According to binary-encounter-Bethe (BEB) theory on G0W0 levels//ωB97X-D3(BJ), gaseous WO(NMe2)2 (name: bis(dimethylamido)oxotungsten) (remark: not checked against measurements) has a maximum total electron ionization cross section σ_max of 24.8 Å² and an energy of the electron-impact ionisation cross-section maximum of 72 eV.

At the r2SCAN+rVV10//rev-vdW-DF2 level, MoF5 adsorbed on the CH3-precovered Si-terminated Mo3Si(110) surface (5.9 CH3/nm²) (1.35 nm² cell) (remark: the same calculation in rev-vdW-DF2 missed its lab check on clean surfaces; the layer rearranges into a higher form than its reference, and a lower one may exist; an adsorbed state may be short-lived) shows a change in adsorbate binding energy from the clean surface (positive = weakened, negative = strengthened) of 0.61 eV.

According to r2SCAN+rVV10, the etch step (*Si)2(*SiF)Si• + SF4(g) → (*Si)2(*SiF)SiF + SF3(g) (the dangling bond taking F from SF4) on Si(100)-(2×1):F with one F per dimer atom (1.18 nm² cell) (remark: its k-points omit Γ, so the gap may be too wide) has a calculated band gap of the thin slab before the reaction step, including surface states of 1.09 eV and a calculated thin-slab energy gap at the reaction saddle point, taking surface states into account of 0.47 eV.

At the rev-vdW-DF2//r2SCAN+rVV10 level, α-cristobalite SiO2(101) with 4.9 Si-H per nm² and adsorbed O3 (coverage 0.61 per nm², intact) (remark: not checked against measurements; at best metastable, as a reacted form is lower in r2SCAN+rVV10) shows an adsorption energy, negative when adsorption is favourable of -0.17 eV.

At the r2SCAN level, hexagonal titanium disilicide in No. 180 (C40 structure, in shear on (0001) along [01-10], other stresses relaxed) shows a τ_true at shear strain γ = 21% of 14.1 GPa, a τ_true at shear strain γ = 23.5% of 15.0 GPa, a τ_true at shear strain γ = 24.5% of 15.0 GPa, a τ_true at shear strain γ = 25.4% of 14.6 GPa, a τ_true at shear strain γ = 26.2% of 14.0 GPa and a τ_true at shear strain γ = 28% of 13.9 GPa.

At the r2SCAN level, sigma-9 (114)[1-10] symmetric tilt grain boundary in bcc W containing Mg (substituting for W 2.7 Å from the boundary plane, one solute atom per 0.85 nm²) (remark: this method missed its lab check) shows a segregation energy from substitutional solution in bulk tungsten (negative when the solute is bound) of 0.00 eV.

At the r2SCAN+rVV10//rev-vdW-DF2 level, the reaction HCOO* → HCO* + O* on Ir(100) (remark: the same calculation in rev-vdW-DF2 missed its lab check) shows a transition-state energy relative to the adsorbed reactant of 0.73 eV.

At the LAK on r2SCAN geometries level, a Zn atom (bonded to 3 O and 1 H; to 4 O without the defect; 1.68 Å from the defect) at interstitial H (charge -1; as H on metal; nearest metals Zn at 1.6 Å, Zn at 1.7 Å, Zn at 2.7 Å, In at 2.9 Å and Zn at 3.2 Å) in amorphous In-Zn oxide (In:Zn = 1:3) (remark: such values missed their lab check; a learned potential made the glass; usually not the lowest form at this charge; includes a lasting rearrangement of the glass) shows a ⁶⁷Zn quadrupole coupling C_Q (eQV_zz/h) of 51.7 MHz.

According to optB88-vdW//rev-vdW-DF2, chd* → cyclo[CH2CHCHCHCHCH]* + H* on Mo(110) with 10.7 F nm⁻² preadsorbed (1.12 nm² cell, chd: 1,3-cyclohexadiene) (remark: the same calculation in rev-vdW-DF2 missed its lab check on clean surfaces' barriers; the layer has a lower arrangement that the search missed; the layer rearranges into a higher form than its reference, and a lower one may exist) has a transition-state destabilization relative to the clean surface, both energies referenced to the gas (positive = less stable) of 0.40 eV.

According to LC-ωPBE-D3(BJ)/SMD//B3LYP-D4, the aqueous cleavage of the Si-H bond of Si(OSiH3)(SiH3)2-H (a cluster model of silicon's native oxide) by F⁻ with NH4⁺ (3 further explicit waters, etchant at 1 mol/L, its parts already together, associative path) (remark: this method missed its lab check) has a ΔG of the reactant complex vs. separated reactants (25 °C) of 18.1 kJ mol⁻¹, a free energy ΔG of the reaction intermediate referenced to infinitely separated reactants (adduct, 25 °C) of 32.2 kJ mol⁻¹, a Gibbs energy change from the separated reactants to transition state 2 (Si–H bond scission accompanied by hydrogen transfer) at 25 °C of 79.5 kJ mol⁻¹ and a Gibbs free energy of the product complex relative to the separated reactants at 25 °C of -38.8 kJ mol⁻¹.

According to r2SCAN, interstitial C at the threading edge (a-type) dislocation in AlN in P63mc (Burgers vector 1/3⟨11-20⟩, line along [0001], glide plane (1-100), core structure: 4 ring, one defect per 10.0 Å of line) (remark: this method missed its lab check in Si; the clean core has a lower form, which was corrected for; the core shifts or is rebuilt, so it depends on the defects' spacing) has a binding energy to the dislocation in charge state 0 (positive = attractive) of 4.96 eV, a binding energy to the dislocation in charge state +2 (positive = attractive) of 5.25 eV, a binding energy to the dislocation in charge state +1 (positive = attractive) of 4.83 eV, a binding energy to the dislocation in charge state -1 (positive = attractive) of 5.78 eV and a binding energy to the dislocation in charge state -2 (positive = attractive) of 6.42 eV.

According to HSE06 on r2SCAN geometries, a Zn atom (bonded to 4 O; 2.09 Å from the defect) at an O vacancy (charge 0; the missing O was bonded to 2 Ga and 1 Zn; nearest metals Ga at 1.2 Å, Ga at 1.6 Å, Zn at 2.1 Å, Zn at 2.8 Å and Ga at 3.2 Å) in a-Ga-Zn-O (cation ratio Ga:Zn = 1:1) (remark: such values missed their lab check; a learned potential made the glass) has a ⁶⁷Zn quadrupole coupling C_Q (eQV_zz/h) of -20.5 MHz.

According to ωB97M(2) with measured sublimation enthalpies, the reaction Rh(MeCp)(chd)(g) + 33/4 O2(g) → Rh(s) + C6H6(g) + 6 CO2(g) + 9/2 H2O(g) (chd: 1,3-cyclohexadiene) (remark: the same calculation in ωB97M-V missed its lab check) has a Δ_rH(298 K) of -36.05 eV.

At the r2SCAN+rVV10 level, the reaction SiH3(NiPr2) → SiH3* + NiPr2* (dissociative adsorption) on bare monoclinic HfO2(-111) (1.31 nm² cell) shows a surface-normal dipole change per cell (outward positive), from the surface before the step to the adsorbed products of 0.18 e Å.

At the HSE06 level, Hf replacing Ge next to Si replacing Ge in alpha-quartz germanium dioxide in No. 152 (charge +1, spin 1/2, about C1 symmetry, nucleus: Ge with 4 O at 1.73 to 1.76 Å, 3.48 Å from the atom with the most spin) (remark: HSE06, which gave the structure, may spread the hole too far; the isotropic part lacks core polarization) shows a ⁷³Ge principal hyperfine coupling constant of smallest magnitude of 2.86 MHz, a principal HFCC A(⁷³Ge), intermediate in magnitude of 3.09 MHz and a principal component of A(⁷³Ge) with the largest absolute value of 3.22 MHz.

At the TASK level, a Ge vacancy near the Si(001)/pseudomorphic Ge interface (3.6 Å into the Ge from interface 1, at a site bonded to 4 Ge) (remark: one site in one model; the same calculation in HSE06 missed its lab check) shows a (-1/-2) charge transition level above the Ge VBM of 0.23 eV.

According to HSE06+D3(BJ)//r2SCAN+rVV10, the Re adatom on single-layer 1T-HfS2 (unreacted with the surface) (remark: the same calculation in r2SCAN+rVV10 missed its lab check) has an energy required to remove the adatom from the surface to vacuum as a free atom of 3.55 eV.

According to r2SCAN with half a core hole, the O atom (of those within 4 Å) whose 1s level changes most at an O vacancy (charge +2) in a-In-Zn-O (cation ratio In:Zn = 1:1) (remark: such values missed their lab check; a learned potential made the glass; some sites aren't minima in HSE06; some sites include a lasting rearrangement of the glass) has an average shift in the center of gravity of the O K-edge absorption spectrum relative to the same atom without the defect (32 sites) of -0.11 eV, a change in centroid energy of an atom's O K-edge absorption on introducing the defect, lowest of 32 sites of -0.91 eV, an O K-edge XAS center-of-mass shift relative to the same atom with no defect (top of the range over 32 sites) of 0.44 eV, a 1σ dispersion of the change in X-ray absorption centroid position at the oxygen K edge over 32 sites of 0.28 eV, a defect-induced shift of the O K-edge XANES centroid for the same atom (mean of the 9 sites with 2 In + 2 Zn coordination) of -0.13 eV and an average defect-induced shift in the spectral centroid of the O K edge, same atom with and without the defect, for the 4 absorbing sites bonded to 3 In of 0.10 eV.

At the HSE06 level, Zn_i migration in fluorite calcium fluoride (path: the lowest for long-range travel, charge 0) (remark: an unconfirmed saddle; not checked against measurements) shows a lowest principal component of the activation elastic dipole tensor, transition state minus the orientation average of the ground state (positive if the crystal expands) of -3.1 eV, a middle eigenvalue of ΔP = P_saddle − ⟨P_ground state⟩, with ⟨ ⟩ the average over orientations (positive for lattice expansion) of 2.9 eV and a maximum eigenvalue of the elastic dipole difference P_saddle − ⟨P_gs⟩, with ⟨ ⟩ the average over orientations (positive = expansive) of 5.6 eV.

At the rev-vdW-DF2 level, an ordered monolayer of the carboxylic acid C7H5F9O2 (R-COOH → RCOO* + H*, R = 1H,1H,2H,2H-perfluorohexyl, H* on a surface anion) on clean alpha-Al2O3 (0001) (2.56 molecules per nm², 1 per cell) (remark: this kind of calculation missed its lab check; includes a rearrangement of the surface) shows a monolayer thickness (top atom of the uncoated surface to top atom of the molecules, excluding H) of 7.4 Å.

According to LAK on r2SCAN geometries, an O atom (bonded to 3 In and 1 Zn at 1.92 to 2.26 Å) in a-In-Zn-O (cation ratio In:Zn = 2:1) (defect-free, quenched sample 5) (remark: such values missed their lab check; a learned potential made the glass) has a ¹⁷O quadrupole coupling C_Q (eQV_zz/h) of -1.69 MHz.

According to rev-vdW-DF2, SiH3CH3 on Co/Si-terminated CoSi(100) + 0.6 iPr-dad/nm² precoverage (1.56 nm² cell, iPr-dad: 1,4-diisopropyl-1,4-diazabutadiene) (remark: this method missed its lab check on clean surfaces; an adsorbed state may be short-lived; it may split as it lands) has a surface binding energy of the adsorbate, E_b (negative if bound) of -1.25 eV.

According to HSE06 on r2SCAN geometries, amorphous In-Ga oxide (In:Ga = 1:5) (defect-free) (remark: such values missed their lab check, which had only other elements; a learned potential made the glass) has a mean absolute C_Q(¹¹⁵In), avg. of 8 quenched samples of 229 MHz, a minimum over 8 quenched structures of the average absolute quadrupolar coupling C_Q for ¹¹⁵In of 187 MHz, an upper end of the range of mean ¹¹⁵In C_Q magnitudes across 8 quenched samples of 255 MHz and a sample-to-sample 1σ of the mean ¹¹⁵In quadrupolar coupling strength C_Q, 8 quenched samples of 23 MHz.

At the RPBE + harmonic transition-state theory on rescaled rev-vdW-DF2 geometries and vibrations level, outward diffusion of S at the ferromagnetic Ni(100) surface (1.8 S atoms/nm², from its most stable site 2.15 to 4.3 Å deep to that on the surface) (remark: not checked against measurements; a host atom moved far off its site; rough, as the saddle is mainly a motion of other atoms; the saddle leads to a state with a displaced host atom; almost no barrier, so only a formal rate) shows a rate constant at 200 °C expressed as log₁₀(k/s⁻¹) of 12.8, a rate constant at 300 °C expressed as log₁₀(k/s⁻¹) of 12.8 and a rate constant at 400 °C expressed as log₁₀(k/s⁻¹) of 12.9.